crystal & space group & case & theory & remark & result & expt. \\
\hline
NbZrO₄ & P4̄m2 & +2.4% biaxial strain in the (001) plane & r2SCAN meta-GGA & doubtful: the average over energy may be far from the value at the Fermi level itself, and can even change the other way & mean density of states in a window of roughly ±0.2 eV centred on E_F 0.640 states/eV per atom & - \\
fluorite TiO₂ & - & at 6 GPa & DFT (PBE) & - & computed min. direct gap 1.765 eV & TiO2 (anatase, I41/amd) at ambient pressure: smallest direct gap 3.5 eV \\
W3VS8 & P-6m2 & - & PBE+D3(BJ) & - & average volume per atom 17.2 A^3/atom & - \\
Na₂SbNbO₆ & R3̄ & - & DFT (PBE) & doubtful: it includes the strain energy of another functional's geometry & heat of formation -2.03 eV per atom & - \\